Task: estimate the DFT-r2SCAN result for Re2GaC (C2/m).
Answer: density of electronic states g(E) within roughly 0.2 eV on either side of the Fermi level 0.519 states/eV per atom and energy relative to the P63/mmc phase -25.27 meV atom⁻¹

Task: estimate the DFT-r2SCAN result for Fe6GaCd (P4/mmm) (on the lattice of Fe6GaIn).
Answer: density of electronic states g(E) within roughly 0.2 eV on either side of the Fermi level 0.647 states/eV per atom, spin polarization near E_F -54.79 %, single-crystal elastic constant C11 127.2 GPa, single-crystal elastic constant C12 148.6 GPa, single-crystal elastic constant C13 136.6 GPa and single-crystal elastic constant C33 157.7 GPa

Task: estimate the AM05 result for RhIn2 (Fm-3m).
Answer: density of electronic states g(E) within roughly 0.2 eV on either side of the Fermi level 0.511 states/eV per atom, Fermi-surface average of v_F 8.509 10⁵ m/s, arithmetic mean of the Voigt and Reuss shear moduli 31.97 GPa, E_VRH 87.22 GPa, single-crystal elastic constant C11 148.9 GPa and single-crystal elastic constant C12 85.94 GPa

Task: estimate the DFT-PBEsol result for Ni5Co2Sn (I4/mmm).
Answer: density of electronic states g(E) within roughly 0.2 eV on either side of the Fermi level 1.016 states/eV per atom, spin polarization near E_F -50.95 %, arithmetic mean of the Voigt and Reuss shear moduli 87.46 GPa, E_VRH 229.6 GPa, single-crystal elastic constant C11 283.9 GPa and single-crystal elastic constant C12 160.3 GPa

Q: What does DFT-PBEsol give for Cu2In3Bi (Fmm2)?
A: The density of electronic states g(E) within roughly 0.2 eV on either side of the Fermi level is 0.394 states/eV per atom.

Task: estimate the r2SCAN-L result for SnTe2 (I4/mcm).
Answer: density of electronic states g(E) within roughly 0.2 eV on either side of the Fermi level 0.093 states/eV per atom

Task: estimate the DFT-r2SCAN result for Mg2Cu (Fm-3m).
Answer: density of electronic states g(E) within roughly 0.2 eV on either side of the Fermi level 0.448 states/eV per atom, Fermi-surface average of v_F 9.892 10⁵ m/s, arithmetic mean of the Voigt and Reuss shear moduli 13.46 GPa, E_VRH 37.00 GPa, single-crystal elastic constant C11 80.21 GPa and single-crystal elastic constant C12 33.83 GPa

Q: What does DFT-r2SCAN give for Zr4O2SbS (P-6m2) (applied [0001]–[1-100] shear of +1.5%)?
A: The density of electronic states g(E) within roughly 0.2 eV on either side of the Fermi level is 0.486 states/eV per atom, the strain energy E_s is 0.862 meV atom⁻¹ and the tangential stress is 1.138 GPa.

Task: estimate the DFT-r2SCAN result for W2GeSi3 (Cm).
Answer: density of electronic states g(E) within roughly 0.2 eV on either side of the Fermi level 0.082 states/eV per atom

Task: estimate the PBEsol+SOC result for CoPtNi3Al3 (P4mm).
Answer: density of electronic states g(E) within roughly 0.2 eV on either side of the Fermi level 0.666 states/eV per atom

Task: estimate the rMS-RPBEl result for Hf2Mo (C2/m).
Answer: density of electronic states g(E) within roughly 0.2 eV on either side of the Fermi level 0.874 states/eV per atom

Q: What does r2SCAN+SOC give for Ir7RhNi2 (P3m1) (+3% strain applied along the [0001] axis) (remark: doubtful: the average over energy may be far from the value at the Fermi level itself, and can even change the other way)?
A: The density of electronic states g(E) within roughly 0.2 eV on either side of the Fermi level is 1.370 states/eV per atom.